DFT results

DFT-r2SCAN predicts that EuPtH6 (R-3m) has an imaginary part of the dielectric constant due to interband transitions at 3 eV of 0.63 and an imaginary part of the dielectric constant due to interband transitions at 5 eV of 5.4.
DFT-r2SCAN gives Mg8CuZn4 (I4/m) an imaginary part of the dielectric constant due to interband transitions at 3 eV of 4.1 and an imaginary part of the dielectric constant due to interband transitions at 5 eV of 1.2.
r2SCAN+rVV10 gives Ni2RhTe6 (P-31m) an imaginary part of the dielectric constant due to interband transitions at 3 eV of 9.2 and an imaginary part of the dielectric constant due to interband transitions at 5 eV of 5.3.
DFT-r2SCAN predicts that MgRh2In (Fm-3m) has an imaginary part of the dielectric constant due to interband transitions at 3 eV of 9.8 and an imaginary part of the dielectric constant due to interband transitions at 5 eV of 7.1.
DFT-r2SCAN predicts that MgPt15Zn4 (P4/mmm) has an imaginary part of the dielectric constant due to interband transitions at 0.5 eV of 47, an imaginary part of the dielectric constant due to interband transitions at 0.75 eV of 35, an imaginary part of the dielectric constant due to interband transitions at 1 eV of 37, an imaginary part of the dielectric constant due to interband transitions at 1.25 eV of 40, an imaginary part of the dielectric constant due to interband transitions at 1.5 eV of 30 and an imaginary part of the dielectric constant due to interband transitions at 2 eV of 26.
DFT-r2SCAN gives Hf4Ir3Cu (Pmm2) an imaginary part of the dielectric constant due to interband transitions at 0.5 eV of 80, an imaginary part of the dielectric constant due to interband transitions at 0.75 eV of 57, an imaginary part of the dielectric constant due to interband transitions at 1 eV of 37, an imaginary part of the dielectric constant due to interband transitions at 1.25 eV of 28, an imaginary part of the dielectric constant due to interband transitions at 1.5 eV of 22 and an imaginary part of the dielectric constant due to interband transitions at 2 eV of 19.
DFT-r2SCAN predicts that Ca2CuAuP2 (P-6m2) has an imaginary part of the dielectric constant due to interband transitions at 0.5 eV of 7.3, an imaginary part of the dielectric constant due to interband transitions at 0.75 eV of 3.0, an imaginary part of the dielectric constant due to interband transitions at 1 eV of 3.2, an imaginary part of the dielectric constant due to interband transitions at 1.25 eV of 2.7, an imaginary part of the dielectric constant due to interband transitions at 1.5 eV of 2.5 and an imaginary part of the dielectric constant due to interband transitions at 2 eV of 15.
DFT-r2SCAN predicts that YScMgCo (P4mm) has an imaginary part of the dielectric constant due to interband transitions at 3 eV of 9.6 and an imaginary part of the dielectric constant due to interband transitions at 5 eV of 6.6.
DFT-r2SCAN predicts that Ta3W2Mo3 (Immm) has an imaginary part of the dielectric constant due to interband transitions at 3 eV of 21 and an imaginary part of the dielectric constant due to interband transitions at 5 eV of 20.
DFT-r2SCAN predicts that Sr3Al2 (Cmmm) has an imaginary part of the dielectric constant due to interband transitions at 3 eV of 4.3 and an imaginary part of the dielectric constant due to interband transitions at 5 eV of 3.6.
DFT-r2SCAN predicts that Mg2Ga5 (I4/mmm) has an imaginary part of the dielectric constant due to interband transitions at 0.5 eV of 44, an imaginary part of the dielectric constant due to interband transitions at 0.75 eV of 36, an imaginary part of the dielectric constant due to interband transitions at 1 eV of 56, an imaginary part of the dielectric constant due to interband transitions at 1.25 eV of 48, an imaginary part of the dielectric constant due to interband transitions at 1.5 eV of 35 and an imaginary part of the dielectric constant due to interband transitions at 2 eV of 49.
DFT-r2SCAN predicts that Y6RuS4 (Cmcm) has an imaginary part of the dielectric constant due to interband transitions at 3 eV of 6.1 and an imaginary part of the dielectric constant due to interband transitions at 5 eV of 5.6.
DFT-r2SCAN gives Ta5Nb2W (Pbam) an imaginary part of the dielectric constant due to interband transitions at 3 eV of 17 and an imaginary part of the dielectric constant due to interband transitions at 5 eV of 15.
DFT-r2SCAN gives Pd7CuP2 (I4/mmm) an imaginary part of the dielectric constant due to interband transitions at 0.5 eV of 74, an imaginary part of the dielectric constant due to interband transitions at 0.75 eV of 42, an imaginary part of the dielectric constant due to interband transitions at 1 eV of 36, an imaginary part of the dielectric constant due to interband transitions at 1.25 eV of 28, an imaginary part of the dielectric constant due to interband transitions at 1.5 eV of 17 and an imaginary part of the dielectric constant due to interband transitions at 2 eV of 15.
DFT-r2SCAN gives YNi2Si2 (P4/nmm) an imaginary part of the dielectric constant due to interband transitions at 0.5 eV of 45, an imaginary part of the dielectric constant due to interband transitions at 0.75 eV of 33, an imaginary part of the dielectric constant due to interband transitions at 1 eV of 27, an imaginary part of the dielectric constant due to interband transitions at 1.25 eV of 19, an imaginary part of the dielectric constant due to interband transitions at 1.5 eV of 14 and an imaginary part of the dielectric constant due to interband transitions at 2 eV of 12.
DFT-r2SCAN predicts that BaIn2Sn8 (C2/m) has an imaginary part of the dielectric constant due to interband transitions at 3 eV of 14 and an imaginary part of the dielectric constant due to interband transitions at 5 eV of 3.0.
DFT-r2SCAN gives ErCuAs2 (P4/nmm) an imaginary part of the dielectric constant due to interband transitions at 3 eV of 13 and an imaginary part of the dielectric constant due to interband transitions at 5 eV of 7.9.
DFT-r2SCAN gives Sr4Pd3Ge (Pmm2) an imaginary part of the dielectric constant due to interband transitions at 0.5 eV of 29, an imaginary part of the dielectric constant due to interband transitions at 0.75 eV of 26, an imaginary part of the dielectric constant due to interband transitions at 1 eV of 18, an imaginary part of the dielectric constant due to interband transitions at 1.25 eV of 17, an imaginary part of the dielectric constant due to interband transitions at 1.5 eV of 14 and an imaginary part of the dielectric constant due to interband transitions at 2 eV of 12.
DFT-r2SCAN gives MgZrRuIr (F-43m) an imaginary part of the dielectric constant due to interband transitions at 3 eV of 18 and an imaginary part of the dielectric constant due to interband transitions at 5 eV of 13.
DFT-r2SCAN predicts that HfAgB (Cmcm) has an imaginary part of the dielectric constant due to interband transitions at 3 eV of 14 and an imaginary part of the dielectric constant due to interband transitions at 5 eV of 6.9.
DFT-r2SCAN predicts that CuZn2Ga8 (C2/m) has an imaginary part of the dielectric constant due to interband transitions at 3 eV of 14 and an imaginary part of the dielectric constant due to interband transitions at 5 eV of 3.3.
DFT-r2SCAN gives Mg4InGa2 (R-3m) an imaginary part of the dielectric constant due to interband transitions at 0.5 eV of 29, an imaginary part of the dielectric constant due to interband transitions at 0.75 eV of 30, an imaginary part of the dielectric constant due to interband transitions at 1 eV of 62, an imaginary part of the dielectric constant due to interband transitions at 1.25 eV of 73, an imaginary part of the dielectric constant due to interband transitions at 1.5 eV of 78 and an imaginary part of the dielectric constant due to interband transitions at 2 eV of 33.
DFT-r2SCAN predicts that Ca3Pt2P3 (Cmcm) has an imaginary part of the dielectric constant due to interband transitions at 0.5 eV of 3.6, an imaginary part of the dielectric constant due to interband transitions at 0.75 eV of 10, an imaginary part of the dielectric constant due to interband transitions at 1 eV of 12, an imaginary part of the dielectric constant due to interband transitions at 1.25 eV of 12, an imaginary part of the dielectric constant due to interband transitions at 1.5 eV of 8.7 and an imaginary part of the dielectric constant due to interband transitions at 2 eV of 8.9.
DFT-r2SCAN predicts that LaNiAsN (P4/nmm) has an imaginary part of the dielectric constant due to interband transitions at 0.5 eV of 11, an imaginary part of the dielectric constant due to interband transitions at 0.75 eV of 15, an imaginary part of the dielectric constant due to interband transitions at 1 eV of 7.7, an imaginary part of the dielectric constant due to interband transitions at 1.25 eV of 6.1, an imaginary part of the dielectric constant due to interband transitions at 1.5 eV of 6.6 and an imaginary part of the dielectric constant due to interband transitions at 2 eV of 6.2.